DFT results

When the (20-1) surface of TeSe2 [C2] is calculated with r²SCAN+rVV10, the surface formation energy is 0.28 J m-2.
We ran r²SCAN on a (201)-oriented surface of ordered Ta0.75Nb0.25C [Cmmm] and found that its surface formation energy is 1.67 J m-2.
We ran r²SCAN+D4 on a (01-15)-oriented surface of bismuth sulfide (Bi8S3) [R-3m] and found that its surface formation energy is 0.44 J m-2.
When a (10-11)-oriented surface of Mn-Fe-Al compound Mn2Fe5Al [R-3m] is calculated with r²SCAN, the surface formation energy is 2.08 J m-2.
When a (001)-oriented surface of Ag2HgSiSe4 [I-42m] is calculated with r²SCAN+rVV10 (remark: may be polar), the surface formation energy is 1.05 J m-2.
We ran r²SCAN+rVV10 on a (33-1)-oriented surface of Cd3Se2S [Cc] and found that its surface formation energy is 0.51 J m-2.
We ran r²SCAN on a (111)-oriented surface of magnesium silicide (MgSi23) [Pm-3n] and found that its surface formation energy is 1.06 J m-2.
We ran r²SCAN on a (21-30)-oriented surface of La-Mg-Cu compound LaMg4Cu [P-62m] and found that its surface formation energy is 0.95 J m-2.
When a (31-2)-oriented surface of holmium copper sulfide (Ho5CuS4) [C2/m] is calculated with r²SCAN, the surface formation energy is 0.83 J m-2.
When a (001)-oriented surface of lanthanum platinum silicide (La2PtSi2) [C2/m] is calculated with r²SCAN, the surface formation energy is 0.94 J m-2.
We ran r²SCAN on a (130)-oriented surface of Fe-Pt compound Fe5Pt [Cmmm] and found that its surface formation energy is 2.47 J m-2.
When a (11-20)-oriented surface of Li-Y-In compound Li3YIn4 [R-3m] is calculated with r²SCAN+rVV10, the surface formation energy is 0.91 J m-2.